Computed values

- substrate-free HfO$_2$ film 6 cation layers thick, cut parallel to the (001) plane of the tetragonal P42/nmc crystal, Miller indices refer to a 3.6 × 3.6 × 5.2 Å cell, 2 O per 25 Å² cell on each surface replaced by 2 F each: one-shot HSE06 on r²SCAN+rVV10 orbitals and geometries (remark: not checked against measurements; the bare film is only metastable; it may have no barrier to the lower form; only metastable) total-energy change per oxygen atom of the bare film replaced by 2 F, with uptake of HF and release of H$_2$O (exothermic if negative) -1.681 eV, IP − IP_bare (each from the bulk valence band edge and averaged over both faces) 0.41 eV